First-principles data

* Tl2InTaS5 (I4/mmm): r2SCAN net magnetization 0.00 Bohr magnetons per atom
* monoclinic TeO2F2 (P21/c): diffusion Monte Carlo on cohesion (with LDA's fixed nodes, against r2SCAN+rVV10) change in cohesive energy on going from DFT to diffusion QMC -0.44 eV atom⁻¹
* cubic NaGaSn (F-43m): r2SCAN+rVV10 net magnetization 0.00 Bohr magnetons per atom
* monoclinic InSbO3 (P21/c): r2SCAN+rVV10 decomposition energy (negative if stable) 29 meV atom⁻¹
* Ni2Cu3Bi3 (P3): r2SCAN+rVV10 mass per unit volume 9.77 g/cm³, decomposition energy (negative if stable) 45 meV atom⁻¹, crystal binding energy relative to isolated atoms 3.69 eV atom⁻¹, D(E_F) 0.51 per eV per atom
* OsV2O6 (P-421m), no spin: r2SCAN mass per unit volume 7.18 g/cm³, crystal binding energy relative to isolated atoms 5.92 eV atom⁻¹, D(E_F) 0.255 per eV per atom
* LaYIrO5 (C2/m), no spin: r2SCAN formation enthalpy -2.64 eV atom⁻¹
* Ti2V (P-3m1), (11-20) surface: r2SCAN+D4 work function Φ 4.31 eV
* monoclinic Rb2Na2InTi4SbTe8 (Cm), double counting: fixed, kelvin: 600: PBEsol+DMFT at 600 K with a fixed double counting, paramagnetic E_g (DMFT, paramagnetic) 0.0 eV, DMFT mass enhancement 1/Z 2.30, coefficient of the T-linear electronic heat capacity per formula unit in DMFT 168.7 mJ/(mol K²), maximum single-axis long-lived local moment of the paramagnetic phase from DMFT 1.00 Bohr magnetons, largest equal-time local moment ⟨m_z²⟩^(1/2) from dynamical mean-field theory (DMFT) 1.71 Bohr magnetons
* orthorhombic Ga (elemental gallium) (Cmcm), no spin: r2SCAN mass per unit volume 6.39 g/cm³, crystal binding energy relative to isolated atoms 2.76 eV atom⁻¹, D(E_F) 0.307 per eV per atom; vs experiment: Ga (Cmce): cohesive energy 272 kJ/mol (sublimation enthalpy at 298 K); Ga (complex, Cmce): density 5.91 g/cm³ (298 K)
* monoclinic InSi2Sb (Cc): r2SCAN+rVV10 formation enthalpy -0.06 eV atom⁻¹
* tetragonal PdPt9 (P4/m): r2SCAN shear modulus G 58 GPa, E-modulus 161 GPa
* monoclinic K2Mn7Fe4O20(OH)2 (Cm): r2SCAN+U formation enthalpy -1.78 eV atom⁻¹
* trigonal BaZnO2 (barium zinc oxide) (P3121): HSE06 theoretical band gap E_g 3.94 eV
* TbSn3Bi5 (P3m1), no spin: r2SCAN+rVV10 volume per atom 34.7 A^3/atom
* hexagonal SrMg3In (P63mc): r2SCAN mass per unit volume 3.30 g/cm³, decomposition energy (negative if stable) 56 meV atom⁻¹, crystal binding energy relative to isolated atoms 2.07 eV atom⁻¹, D(E_F) 0.46 per eV per atom